DFT results

As2Ga5Sb3 in R3m, No. 160, (11-20)-oriented surface, 8.5 Å film by r²SCAN+rVV10 -> ionization potential 4.93 eV
AsClTi, neutral vacancy on the chlorine sublattice (V_{Cl}) in a sheet, 36-atom cell by HSEsol (remark: doubtful) -> ionization potential 4.41 eV